| crystal | symmetry | system | functional | migration barrier Em for 3D percolation [eV] |
|---|---|---|---|---|
| Ca2ZrO4 | Pbam | vacancy-mediated calcium self-diffusion, ion charge: 2, path: the easiest that leads in all three directions | r2SCAN on a learned potential's paths | 2.02 |